First-principles data

Q: What does transition-state theory on HSE06-D3(BJ)//r2SCAN+rVV10 give for the reaction WF6 → WF5* + F* (opening one of the surface's Si-N bonds) on NH2/NH-terminated amorphous Si3N4 (4.3 NH2/nm², 4.3 NH/nm²) (1.16 nm² periodic slab, gas held at 10 Pa) (remark: r2SCAN+rVV10 missed its lab check on sticking probabilities; a higher saddle may lie on the way; an unconfirmed saddle; its edge-sharing tetrahedra may be unusually reactive; one patch of a glass that a learned potential made; the adsorbed molecule has a nearly broken bond; the product can fall back, so it assumes a further step that takes 1 s; the slab has a lower form; with estimated vibrations)?
A: The log10 of the net rate per site in s⁻¹, ignoring competing reactions (150 °C) is 4.2, the log10 of the net rate per site in s⁻¹, ignoring competing reactions (250 °C) is 2.9, the log10 of the net rate per site in s⁻¹, ignoring competing reactions (350 °C) is 0.5 and the log10 of the net rate per site in s⁻¹, ignoring competing reactions (450 °C) is -1.2.

Q: What does transition-state theory on r2SCAN+rVV10 give for the reaction O-H* + Ru(EtCp)2 → O-Ru(EtCp)* + EtCpH (Ru(EtCp)2 = bis(ethylcyclopentadienyl)ruthenium) at a full inhibitor layer of benzotriazole (bound by benzotriazole + OH* → C6H4N3* + H2O; 2.1 per nm²), less one molecule per cell, on amorphous SiO2 with 4.1 OH per 100 Å² of surface (1.45 nm² periodic slab, gas held at 10 Pa) (remark: not checked against measurements; one patch of a glass that a learned potential made; the product can fall back, so it assumes a further step that takes 1 s; the reference layer relaxed to a lower form; the slab has a lower form; with estimated vibrations)?
A: The log10 of the net rate per site in s⁻¹, ignoring competing reactions (150 °C) is -15.7, the log10 of the net rate per site in s⁻¹, ignoring competing reactions (250 °C) is -13.3 and the log10 of the net rate per site in s⁻¹, ignoring competing reactions (350 °C) is -11.0.

Q: What does transition-state theory on rev-vdW-DF2//r2SCAN+rVV10 give for the reaction O-H* + Mo(MeCp)(CO)2(NO) → O-Mo(CO)2(NO)* + MeCpH (Mo(MeCp)(CO)2(NO) = dicarbonyl(methylcyclopentadienyl)(nitrosyl)molybdenum) at a full inhibitor layer of acetic acid (bound by AcOH + OH* → C2H3O2* + H2O; 5.4 per nm²), less one molecule per cell, on amorphous Al2O3 with 7.2 OH per 100 Å² of surface (1.11 nm² periodic slab, gas held at 10 Pa) (remark: not checked against measurements; a higher saddle may lie on the way; an unconfirmed saddle; one patch of a glass that a learned potential made; the reference layer relaxed to a lower form; the slab has a lower form; with estimated vibrations)?
A: The log10 of the net rate per site in s⁻¹, ignoring competing reactions (150 °C) is -27.7, the log10 of the net rate per site in s⁻¹, ignoring competing reactions (250 °C) is -22.8 and the log10 of the net rate per site in s⁻¹, ignoring competing reactions (350 °C) is -19.5.

Task: estimate the transition-state theory on optB88-vdW//r2SCAN+rVV10 result for the reaction [C2H3O2]* + AlMe2(OiPr) → Me* + [C2H3O2]AlMe(OiPr)* (AlMe2(OiPr) = isopropoxodimethylaluminium) at a full inhibitor layer of acetic acid (bound by AcOH → C2H3O2* + ½ H2; 7.6 per nm²), less one molecule per cell, on bare Ru(0001) surface (1.57 nm² periodic slab, gas held at 10 Pa) (remark: not checked against measurements; the product can fall back, so it assumes a further step that takes 1 s; with estimated vibrations).
Answer: log10 of the net rate per site in s⁻¹, ignoring competing reactions (150 °C) 3.5, log10 of the net rate per site in s⁻¹, ignoring competing reactions (250 °C) 1.9 and log10 of the net rate per site in s⁻¹, ignoring competing reactions (350 °C) -0.7

Q: What does transition-state theory on optB88-vdW//r2SCAN+rVV10 give for the reaction PH2(tBu) → PH(tBu)* + H* (PH2(tBu) = (tert-butyl)phosphine) on amorphous HfO2 with 6.7 OH per 100 Å² of surface (1.19 nm² periodic slab, gas held at 10 Pa) (remark: r2SCAN+rVV10 missed its lab check on sticking probabilities; from a constrained structure, not a true saddle; one patch of a glass that a learned potential made; other bonds change too; the product can fall back, so it assumes a further step that takes 1 s; with estimated vibrations)?
A: The log10 of the net rate per site in s⁻¹, ignoring competing reactions (150 °C) is -23.7, the log10 of the net rate per site in s⁻¹, ignoring competing reactions (250 °C) is -21.7, the log10 of the net rate per site in s⁻¹, ignoring competing reactions (350 °C) is -20.5 and the log10 of the net rate per site in s⁻¹, ignoring competing reactions (450 °C) is -19.5.

Task: estimate the transition-state theory on rev-vdW-DF2//r2SCAN+rVV10 result for the reaction Hf(NMe2)4 → Hf(NMe2)3* + NMe2* (Hf(NMe2)4 = tetrakis(dimethylamido)hafnium) at a full inhibitor layer of 1-hexyne (bound by BuCCH → C6H9* + ½ H2; 5.4 per nm²), less one molecule per cell, on bare W(110) surface (1.48 nm² periodic slab, gas held at 10 Pa) (remark: not checked against measurements; from a constrained structure, not a true saddle; the final products' energy is unknown; with estimated vibrations).
Answer: log10 of the net rate per site in s⁻¹, ignoring competing reactions (150 °C) -58.1, log10 of the net rate per site in s⁻¹, ignoring competing reactions (250 °C) -48.3 and log10 of the net rate per site in s⁻¹, ignoring competing reactions (350 °C) -41.7

Task: estimate the transition-state theory on optB88-vdW//r2SCAN+rVV10 result for the reaction Mo(cht)(CO)3 → C10H7MoO3* + H* (by C-H scission, on the surface's metal atoms; Mo(cht)(CO)3 = tricarbonyl(cycloheptatriene)molybdenum) on pristine TiN(100) (1.16 nm² periodic slab, gas held at 10 Pa) (remark: r2SCAN+rVV10 missed its lab check on sticking probabilities; assumes that the H is carried off; the adsorbed molecule has a nearly broken bond; with estimated vibrations).
Answer: log10 of the net rate per site in s⁻¹, ignoring competing reactions (150 °C) -6.5, log10 of the net rate per site in s⁻¹, ignoring competing reactions (250 °C) -2.9, log10 of the net rate per site in s⁻¹, ignoring competing reactions (350 °C) -0.5 and log10 of the net rate per site in s⁻¹, ignoring competing reactions (450 °C) 0.3

Task: estimate the transition-state theory on rev-vdW-DF2//r2SCAN+rVV10 result for the reaction Mo(NtBu)2(NMe2)2 → Mo(NtBu)2(NMe2)* + NMe2* (Mo(NtBu)2(NMe2)2 = bis(tert-butylimido)bis(dimethylamido)molybdenum) at a full inhibitor layer of butanethiol (bound by BuSH → C4H9S* + ½ H2; 5.9 per nm²), less one molecule per cell, on bare Mo(110) surface (1.54 nm² periodic slab, gas held at 10 Pa) (remark: not checked against measurements; a structure isn't fully relaxed; a surface atom is drawn up, over an unknown barrier; from a constrained structure, not a true saddle; its electronic state is in doubt; the final products' energy is unknown; with estimated vibrations).
Answer: log10 of the net rate per site in s⁻¹, ignoring competing reactions (150 °C) -74.4, log10 of the net rate per site in s⁻¹, ignoring competing reactions (250 °C) -61.6 and log10 of the net rate per site in s⁻¹, ignoring competing reactions (350 °C) -52.9

Q: What does transition-state theory on optB88-vdW//r2SCAN+rVV10 give for the reaction [C5H4N]* + RuCp2 → C5H5* + [C5H4N]Ru(C5H5)* (RuCp2 = bis(cyclopentadienyl)ruthenium) at a full inhibitor layer of pyridine (bound by pyridine → C5H4N* + ½ H2; 4.7 per nm²) on bare Cu(111) (1.48 nm² cell, gas at 10 Pa) (remark: not checked against measurements; from a constrained structure, not a true saddle; the final products' energy is unknown; with estimated vibrations)?
A: The log10 of the net rate per site in s⁻¹, ignoring competing reactions (150 °C) is -66.1, the log10 of the net rate per site in s⁻¹, ignoring competing reactions (250 °C) is -53.4 and the log10 of the net rate per site in s⁻¹, ignoring competing reactions (350 °C) is -44.8.